At the optB88-vdW//rev-vdW-DF2 level, Ta((CH3)3CN)(N(CH3)2)2(NH3) adsorbed on N-terminated ε-TaN(10-11) (remark: the same calculation in rev-vdW-DF2 missed its lab check) shows a formation energy ΔEf with respect to solid tantalum and gaseous CH₄, NH₃ and H₂ of 0.84 eV.

According to rev-vdW-DF2, CH₄* → CH₃* + H* on Mo(111) has a length of the breaking C-H bond in the transition state of 1.59 Å, a modulus of the imaginary harmonic frequency of the transition structure on a rigid slab of 850 cm⁻¹, a q_Bader(ads) at the TS of -0.38 e and a ΔE_ZPE‡ for the forward reaction of -0.16 eV.